{"formula": "4H-SiC", "case": "Cl–Al complex (Cl_{C}–Al_{Si}), 4H polytype, charge +1, spin 1/2, on the hexagonal site of C and the hexagonal site of Si, about Cs symmetry, nucleus: C with 4 Si at 1.83 to 1.91 Å, 1.83 Å from the atom with the most spin", "xc": "r2SCAN on HSE06 geometries", "remark": "in a test radical the isotropic part was over 25% off the all-electron value", "¹³C isotropic hyperfine parameter a_iso [MHz]": 30.8, "b(¹³C) (where A∥ = a + 2b) [MHz]": 1.51}
{"formula": "hydrogen-terminated germanium (110) with one Ge-H bond per top-layer atom", "case": "etch step (*Ge)(*GeH)GeF2 + HF(g) + HF(g) → (*Ge)GeF3 + *GeH2 + HF(g) (HF breaking the Ge-Ge chain bond, with a second HF as the proton's relay; once the site has reacted with 1 HF), periodic slab with a lateral area of 1.36 nm²", "xc": "transition-state theory on RPBE//r2SCAN+rVV10", "remark": "r2SCAN+rVV10 missed its lab check on barriers", "log10 of the rate constant in s⁻¹ for passage from the adsorbed state through the TS at 25 °C": -20.0, "log10 of the rate constant in s⁻¹ for passage from the adsorbed state through the TS at 250 °C": -6.4, "log10 of the rate constant in s⁻¹ for passage from the adsorbed state through the TS at 600 °C": 0.8}